Calculated properties

Q: What does DFT-HSE06 give for trigonal Na<sub>2</sub>PbS<sub>2</sub> (P-3m1)?
A: The theoretical energy band gap is 2.40 eV.

Q: What does rSCAN give for trigonal C<sub>2</sub>N<sub>3</sub>Ta<sub>4</sub>W (P3m1)?
A: The average volume per atom is 10.8 A^3/atom.